According to r²SCAN+U+rVV10, CdMn$_2$Br$_6$ (C2/m) has a magnetization M of 0.00 μB per atom.
According to r2SCAN, W2Co (I4/mcm) has a magnetization M of 0.00 μB per atom.
At the r²SCAN+rVV10 level, RbHgGa$_2$I$_8$ (P$\bar{3}$) shows a magnetization M of 0.00 μB per atom.
At the r²SCAN+U level, CaV$_2$O$_4$ (P2$_1$/c) shows a magnetization M of 0.00 μB per atom.
At the r2SCAN level, Sc$_6$HfAl (P4/mmm) shows a magnetization M of 0.00 μB per atom.
At the r2SCAN level, YPaV2O8 (I-4m2) shows a magnetization M of 0.17 μB per atom.
According to r²SCAN+U, Tl$_3$CuMn$_2$Cl$_9$ (C2/m) has a magnetization M of 0.00 μB per atom.
At the r2SCAN level, Ce$_2$OS$_2$ (Pnma) shows a magnetization M of 0.40 μB per atom.
According to r2SCAN, Zr2Ti2BiSb (I4mm) has a magnetization M of 0.00 μB per atom.
According to r²SCAN+U, Ag3UI2Br6 (C2/m) has a magnetization M of 0.00 μB per atom.
According to r²SCAN+U, PbNiCr$_2$O$_8$ (P$\bar{3}$m1) has a magnetization M of 0.17 μB per atom.
At the r²SCAN+U level, TlBe$_2$WF$_8$ (R$\bar{3}$) shows a magnetization M of 0.25 μB per atom.